Simulation summary

## Cl6 Cs2 Ge1 Mg1 (Fm-3m), in the Cs2CdGeCl6 lattice
HSE06 results
lowest ω_opt(Γ) (< 0 if imaginary): -61.85 cm^-1

## As1 Au1 K1 Na1 (Ama2)
HSE06 results
lowest ω_opt(Γ) (< 0 if imaginary): 47.07 cm^-1

## La1 Pd1 Si1 (P-6m2), -2.4% [1-100] uniaxial strain
r²SCAN results
lowest ω_opt(Γ) (< 0 if imaginary): 90.36 cm^-1

## Hf3BN2 (Immm), -0.75% biaxial strain in the (001) plane
CHGNet 0.3.0 (machine-learned potential) results
lowest ω_opt(Γ) (< 0 if imaginary): 98.74 cm^-1

## Mo1 S4 Zr1 (Pm)
GFN1-xTB (tight binding) results
remark: doubtful: it relaxed to a cell whose proportions differ from the given one's by over 8%
lowest ω_opt(Γ) (< 0 if imaginary): 104.1 cm^-1

## Cu8 Ni1 Ru3 (P-3m1), in the Co3NiCu8 lattice
PET-OMat-S (machine-learned potential) results
lowest ω_opt(Γ) (< 0 if imaginary): 103.8 cm^-1

## ordered Hf0.5Zr0.5VGe (I4mm)
MACE-MPA-0 (machine-learned potential) results
lowest ω_opt(Γ) (< 0 if imaginary): 102.0 cm^-1

## ordered Sr0.5Ca1.5Mg3Ga (R3m)
PBEsol results
lowest ω_opt(Γ) (< 0 if imaginary): 63.15 cm^-1

## Be5 Mg1 S2 Te4 (P3m1), +3% [0001] uniaxial strain
r²SCAN results
lowest ω_opt(Γ) (< 0 if imaginary): 34.75 cm^-1

## Al2 C2 Ca1 (P-3m1)
MACE-MPA-0 (machine-learned potential) results
lowest ω_opt(Γ) (< 0 if imaginary): 153.3 cm^-1

## L12 Au3Ni (Pm-3m)
PBEsol results
lowest ω_opt(Γ) (< 0 if imaginary): 91.45 cm^-1
electron-phonon coupling constant λ: 0.125
electronic mean free path at T = 300 K: 23.24 nm

## TaNi (P4/nmm), +1.5% biaxial strain in the (001) plane
PET-MAD-S 1.6 (machine-learned potential) results
lowest ω_opt(Γ) (< 0 if imaginary): 129.9 cm^-1